According to PBEsol ΔSCF on HSE06 geometries, a Si atom (bonded to 4 O at 1.61 to 1.63 Å; 1.4 Å into the amorphous SiO2 from the interface) in a stack of SiO2 on Si(111) (model 2) (remark: atoms' shifts narrowly missed their lab check; one small model of the interface; the frozen core made Si's shifts 12% too large in test molecules; includes this model's interface dipole) has a Si 2p chemical shift from the average binding energy in the bulk-like region of the elemental Si of 3.20 eV, an initial-state ΔBE(Si 2p) vs. mean line in the Si interior of 1.29 eV and a Si 2p binding-energy shift due to final-state effects (reference: average line inside the silicon) of 1.91 eV.